First-principles data

C6H18Cl3InO3S3 in P-1, triclinic was studied in r2SCAN+rVV10, where its mean net atomic charge of In from Bader analysis equals 1.89 e, its mean net atomic charge of H from Bader analysis equals 0.09 e, its mean net atomic charge of C from Bader analysis equals -0.20 e, its mean net atomic charge of O from Bader analysis equals -1.32 e, its mean net atomic charge of S from Bader analysis equals 1.22 e and its mean net atomic charge of Cl from Bader analysis equals -0.69 e.
Within r2SCAN+SOC, CsYVCl6 in P312 is found to have an orbital moment of V for c-axis magnetisation of -0.024 μB and an orbital magnetic moment of vanadium with spins along [1 −1 0] of -0.024 μB.
Within r2SCAN+rVV10, TaTlH2Cl8 in P-1, triclinic is found to have a theoretical bandgap of 2.89 eV.
Within r2SCAN+rVV10, Cd2Ca2KSb3 in Pnma, orthorhombic is found to have a conduction-band effective mass of 0.26 m_e.
Within r²SCAN, LiRu2P4O14 in P-1, triclinic is found to have a ruthenium 4d density of states at the Fermi energy per eV per ruthenium atom of 1.31, a phosphorus 3p density of states at the Fermi energy per eV per phosphorus atom of 0.014 and an oxygen 2p density of states at the Fermi energy per eV per oxygen atom of 0.052.
InCoLa3 in P6_3/mmc, hexagonal was studied in r²SCAN, where its shortest La–Co bond length equals 2.75 Å and its shortest La–In bond length equals 3.50 Å.
Sn2Pd4Mg3 in P-3m1, trigonal was studied in r²SCAN, where its imaginary part of the interband dielectric function at 3 eV equals 11 and its imaginary part of the interband dielectric function at 5 eV equals 5.5.
PuHgRbSe3 in Cmcm, orthorhombic was studied in r2SCAN+rVV10, where its net spin moment equals 0.83 μ_B/atom.
Within r²SCAN, Eu2As2O7 in P1, triclinic is found to have a Js of 0.98 T and a spin polarization at the Fermi level of 100 %.
Ti5Ag in Cmmm was studied in r²SCAN, where its heat of formation equals 0.04 eV per atom.
Within r²SCAN, Ca2Pd4GeSi in P-3m1 is found to have an unsigned quadrupole coupling constant (QCC) of Ge of 47.6 MHz, a max. NQR freq. (Ge) of 7.93 MHz, an electric field gradient (EFG) Vzz at silicon nuclei of 4.06 ×10²¹ V/m² and a ηQ(Si) of 0.00.
SrCdGeCl6 in P42nm was studied in r2SCAN+rVV10, where its heat of formation equals -1.70 eV per atom.
Within r²SCAN, SnCoYLa2 in P4/mmm, tetragonal is found to have a lanthanum 5d density of states at the Fermi energy per eV per lanthanum atom of 0.62, a lanthanum 4f density of states at the Fermi energy per eV per lanthanum atom of 0.10, an yttrium 4d density of states at the Fermi energy per eV per yttrium atom of 0.39, a cobalt 3d density of states at the Fermi energy per eV per cobalt atom of 0.21, a tin 5s density of states at the Fermi energy per eV per tin atom of 0.006 and a tin 5p density of states at the Fermi energy per eV per tin atom of 0.15.
Within r²SCAN, BiAuPd2 in Fm-3m, cubic is found to have an optical absorption per unit volume of a small spherical particle in water between 400 and 700 nm of 15 μm²/μm³ and an optical absorption per unit volume of a small spherical particle in water between 700 and 1350 nm of 7.0 μm²/μm³.
Within r²SCAN, Nb3Ta4 in R-3m, rhombohedral is found to have a ρ × λ (worst axis) of 5.07 ×10⁻¹⁶ Ω m².
Within r2SCAN shifted to the HSE06 gap, zirconium pyroarsenate in Pnnm, orthorhombic is found to have a refractive index for 589 nm light polarised parallel to the a-axis of 1.64, a nb(589 nm) of 1.66 and a RI at 589 nm (along c) of 1.67.
Within r²SCAN, TlSn2P3O12 in R-3c, rhombohedral is found to have a 5p orbital population per Sn atom (occupied states) of 0.9, a Sn 5p-band center vs. VBM (occupied states) of -5.97 eV, a 3p orbital population per P atom (occupied states) of 1.1, a P 3p-band center vs. VBM (occupied states) of -5.27 eV, a 2p orbital population per O atom (occupied states) of 5.1 and an O 2p-band center vs. VBM (occupied states) of -2.90 eV.
Within r²SCAN, NaInAs2O7 in C2/c is found to have a 5s orbital population per In atom (occupied states) of 0.5, an In 5s-band center vs. VBM (occupied states) of -5.36 eV, a 5p orbital population per In atom (occupied states) of 0.7, an In 5p-band center vs. VBM (occupied states) of -3.67 eV, a 4s orbital population per As atom (occupied states) of 0.5 and an As 4s-band center vs. VBM (occupied states) of -8.33 eV.
Within r2SCAN+rVV10, Ag2K2GeBr6 in C2/m, monoclinic is found to have a 4p orbital population per Ge atom (occupied states) of 1.6, a 4p orbital population per Br atom (occupied states) of 5.5 and a Br 4p-band center vs. VBM (occupied states) of -2.37 eV.
Within r²SCAN, Ni3InSnS2 in R-3m is found to have a heat of formation of -0.42 eV per atom.
Within r²SCAN, Pt3La2 in Cmce, orthorhombic is found to have a ⟨V_Bader⟩(La) of 21.1 Å^3 and a ⟨V_Bader⟩(Pt) of 23.8 Å^3.
Within r2SCAN+rVV10, NpIn2HgBr6 in R3, rhombohedral is found to have a conduction-band effective mass of 38.00 m_e.
CuRu2Y4 in R-3m, rhombohedral was studied in r²SCAN, where its CIELAB lightness equals 79, its colour parameter a* equals 0.00, its color parameter b* equals 6 and its colour coordinate C* (CIELAB) equals 6.
Within r2SCAN shifted to the HSE06 gap, Sr2BiTaO6 in P4mm is found to have a threshold energy for direct absorption of 1 per micrometer of 3.32 eV, a theoretical blueshift of the absorption onset from the bandgap of 0.29 eV, a threshold energy for direct absorption of 10 per micrometer of 3.49 eV, a 589 nm absorption coefficient due to k-conserving transitions of 0.00 per μm and an ideal PCE at 0.5 μm absorber thickness (direct transitions only) of 1.9 %.